r2SCAN run on CaGeIrO6 in P-31c finished: average self-force constant of Ca = 104 N/m, average self-force constant of Ge = 371 N/m, average self-force constant of Ir = 780 N/m, average self-force constant of O = 240 N/m
r2SCAN+rVV10 run on PtS₂ in R-3m, rhombohedral finished: average self-force constant of Pt = 353 N/m, average self-force constant of S = 180 N/m
r2SCAN+rVV10 run on kesterite Cu₂GeTe₄Zn finished: average self-force constant of Cu = 74 N/m, average self-force constant of Zn = 91 N/m, average self-force constant of Ge = 150 N/m, average self-force constant of Te = 130 N/m
r2SCAN+rVV10 run on Bi₂Sn₂Te₅ in P-3m1, trigonal finished: average self-force constant of Bi = 67 N/m, average self-force constant of Sn = 45 N/m, average self-force constant of Te = 63 N/m
r2SCAN run on Li3LaAs2 in P-3m1 finished: average self-force constant of Li = 44 N/m, average self-force constant of La = 105 N/m, average self-force constant of As = 90 N/m
r2SCAN run on Ba₄Ir₂O₉ in P-3m1, trigonal finished: average self-force constant of Ba = 91 N/m, average self-force constant of Ir = 630 N/m, average self-force constant of O = 160 N/m
r2SCAN run on Mn₂S₄Ti in Cm, monoclinic finished: average self-force constant of Mn = 78 N/m, average self-force constant of Ti = 116 N/m, average self-force constant of S = 113 N/m
r2SCAN run on HfGeSe in P4/nmm finished: average self-force constant of Hf = 173 N/m, average self-force constant of Ge = 152 N/m, average self-force constant of Se = 138 N/m
r2SCAN+rVV10 run on Tl2PtBr2Cl4 in I4/mmm finished: average self-force constant of Tl = 17 N/m, average self-force constant of Pt = 408 N/m, average self-force constant of Br = 84 N/m, average self-force constant of Cl = 91 N/m
r2SCAN+U run on F₆FeSr₂ in P2₁/c, monoclinic finished: average self-force constant of Sr = 121 N/m, average self-force constant of Fe = 232 N/m, average self-force constant of F = 84 N/m
r2SCAN run on Hf₃MgN₄ in Pm-3m, cubic finished: average self-force constant of Mg = 145 N/m, average self-force constant of Hf = 260 N/m, average self-force constant of N = 220 N/m
r2SCAN run on AgLaO₃ in Pbcm, orthorhombic finished: average self-force constant of Ag = 397 N/m, average self-force constant of La = 162 N/m, average self-force constant of O = 166 N/m